Calculated properties

With r2SCAN meta-GGA, we obtain for Zr10Ir3Pt3 (P-62m) an incompressibility of 165 GPa.
Calculations on Ti3RhC (Cmcm) with r2SCAN meta-GGA yield an incompressibility of 186 GPa.
Calculations on ScPdPtZn (I-4m2) with r2SCAN meta-GGA yield an incompressibility of 156 GPa.
Calculations on Y7Au2S2 (Imm2) with r2SCAN meta-GGA yield an incompressibility of 67 GPa.
Calculations on Sr4Zn6F19 (I23) with r2SCAN meta-GGA yield an incompressibility of 67 GPa.
With r2SCAN+rVV10, we obtain for Sc(OH)I2·5H2O (P-1) an incompressibility of 17 GPa.
With r2SCAN meta-GGA, we obtain for Pd7Cu3 (C2/m) an incompressibility of 179 GPa.
With r2SCAN+rVV10, we obtain for K2PtSe2 (Immm) an incompressibility of 36 GPa.
Calculations on Pd8BiP2 (C2/m) with r2SCAN meta-GGA yield an incompressibility of 151 GPa.
Calculations on Tb2ReB6 (Pbam) with r2SCAN meta-GGA yield an incompressibility of 213 GPa.
Calculations on ScRh2PdB (P4/mmm) with r2SCAN meta-GGA yield an incompressibility of 200 GPa.
Calculations on NbPd6Zn (P4/mmm) with r2SCAN meta-GGA yield an incompressibility of 187 GPa.